Calculated properties

According to PET-OMat-S (machine-learned potential), cubic Laves phase SrPd<sub>2</sub> (space group Fd-3m) has a formation enthalpy of -0.64 eV/atom.
According to LDA, an isolated sheet of ZrSSe (2L, θ = 180°, S atop Zr) (remark: doubtful) has an electron affinity of 5.60 eV.
At the PBEsol level, CaMgAsBr (space group Pmm2) shows a hole effective mass m<sub>h</sub>* harmonically averaged over directions of 1.875 m0.
At the GFN1-xTB (tight binding) level, B<sub>2</sub>NAs (space group R3m) shows a DOS near E<sub>F</sub> (about ±0.4 eV) of 0.032 states/eV per atom.
At the PBEsol level, GaZnSb (space group F-43m) shows a DOS near E<sub>F</sub> (about ±0.4 eV) of 0.293 states/eV per atom and a highest Γ-point phonon frequency of the simulation cell of 140.9 cm^-1.
At the PBEsol+D3(BJ) level, a nanosheet of SSb$_{2}$SeTe (180°-twisted bilayer, Te-on-Sb stacking) (remark: doubtful) shows an electron affinity of 5.43 eV.
At the PBEsol level, α-FeSO<sub>4</sub> shows a net spin moment of 0.67 Bohr magnetons per atom.
At the PBEsol level, Ca4AsPO (space group P4/mmm) (2 + 2 superlattice) shows an electron effective mass of 0.27 m0.
At the PBEsol level, PtPdTe<sub>2</sub>Se<sub>2</sub> (space group P2/m) (1/1 superlattice) shows a calculated E<sub>g</sub> of 0.00 eV.
According to rev-vdW-DF2, NbSTe (space group R3m) has a formation enthalpy of -0.83 eV/atom.
According to optB88-vdW, ZrSnS<sub>2</sub>SeTe (space group P3m1) (1/1 superlattice) (remark: doubtful: it includes the strain energy of another functional's geometry) has a formation enthalpy of -0.85 eV/atom.
At the r2SCAN level, Ni<sub>2</sub>SnBi (space group P-6m2) (3/3 superlattice) shows a DOS near E<sub>F</sub> (about ±0.4 eV) of 0.528 states/eV per atom.
At the r2SCAN+D3(BJ)-ATM level, an isolated sheet of Y<sub>2</sub>Te<sub>2</sub>Se (2L, θ = 180°, Te atop Y) shows an electron affinity of 4.89 eV.
At the r2SCAN+rVV10 level, ZrSnS<sub>4</sub> (space group P2/m) (remark: doubtful: it includes the strain energy of another functional's geometry) shows a formation enthalpy of -1.16 eV/atom.
According to PBE+D3(BJ), an isolated sheet of GaCBr has a work function of 5.50 eV.
According to PBE, InAlSb<sub>2</sub> (space group R3m) has a formation enthalpy of -0.13 eV/atom.